Simulation summary

Q: What does SCAN give for Ir substituting for Pt in MgLaPt [P4/nmm] (1 in 8) (remark: doubtful: it includes the strain energy of another functional's geometry)?
A: The substitution energy E_sub is 0.99 eV.

Task: estimate the HSE12 result for the AlPt5 (10-10) surface [P-62m] (16.6 Å thick film).
Answer: mean density of states in a window of roughly ±0.2 eV centred on E_F 0.508 states/eV per atom

Q: What does vdW-DF2 give for Rh substituting for Si in Lu2Si2O7 [C2/m] (25% Rh)?
A: The total spin magnetic moment of the cell is 1 μ_B and the largest single-site spin moment (m_max) is 0.540 μ_B.

Task: estimate the DFT-HSE06 result for BaAg2Al [R-3m] (remark: doubtful: it includes the strain energy of another functional's geometry).
Answer: formation energy -0.24 eV atom⁻¹

Q: What does DFT-r2SCAN give for the LaSc5Zn4 (101) surface [P4/mmm] (6.5 Å thick film)?
A: The work function is 3.47 eV.

Task: estimate the GFN1-xTB (tight binding) result for C5Ge2Si3 [Imm2].
Answer: mean density of states in a window of roughly ±0.4 eV centred on E_F 0.239 states/eV per atom

Q: What does DFT-r2SCAN give for the AgPt4 (0001) surface [R-3m] (11.6 Å thick film)?
A: The E_surf is 1.75 J/m2.

Task: estimate the DFT-r2SCAN result for AuSrZn11 [P-1].
Answer: a-axis lattice constant 5.151 angstrom, cell parameter along the b axis 6.872 angstrom and c lattice constant 6.932 angstrom